Simulation summary

MnPtPuO6 [C2/c]; r2SCAN+U; on-site magnetic moment m_Mn 3.44 Bohr magnetons; on-site magnetic moment m_Pu 2.86 Bohr magnetons
Y5Mg4In [P4/mmm]; DFT (r2SCAN); Y 4d PDOS at E_F (states/eV/Y atom) 1.36; In 5s PDOS at E_F (states/eV/In atom) 0.015; In 5p PDOS at E_F (states/eV/In atom) 0.30